crystal	symmetry	system	method	result
Al₂Ru₃Ti	P4/mmm, tetragonal	neutral Al_Ru (next to 8 Al), 24-atom host supercell	optB88-vdW	density of states within about 0.4 eV of the Fermi level 0.420 states/eV per atom
Al₂Zn₂La	I4/mmm, tetragonal	neutral Zn_La, 25-atom host supercell	HSE06	density of states within about 0.4 eV of the Fermi level 0.275 states/eV per atom
D019 Co₃Mo	-	-	r2SCAN	density of states within about 0.4 eV of the Fermi level 0.726 states/eV per atom; spin polarisation near the Fermi level -2.37 %; largest spin moment on one atom 0.830 μB
Ag₄Y₃Mg	P4/mmm, tetragonal	-	r2SCAN	density of states within about 0.4 eV of the Fermi level 0.678 states/eV per atom